DFT results

| formula | space group | theory | remark | calculated minimum direct band gap [eV] |
|---|---|---|---|---|
| O3Rb2Sn2 | C2/c | HSE06 | - | 1.74 |
| LaBeO(BO3) | P3 | HSE06 | - | 5.13 |
| Be3CdTe4 | I-42m | HSE06 | - | 2.75 |
| B2SO6 | Fdd2 | r2SCAN+rVV10 | - | 7.07 |
| Bi2BrDyO4 | P4/mmm | HSE06 | 4f levels left out | 2.84 |
| Br5Li4ScTe | C2/m | r2SCAN | - | 2.09 |
| Br2CY2 | R-3m | HSE06 | - | 1.66 |
| O7P4S | P1 | r2SCAN+rVV10 | - | 4.92 |
| Bi2HgTe3 | P-3m1 | r2SCAN | - | 0.29 |
| ordered Sn0.5Si0.5F3 | P1 | r2SCAN | - | 5.59 |
| trisodium borate | Cmcm | r2SCAN | - | 4.08 |
| F7YZr | P21/m | HSE06 | - | 8.36 |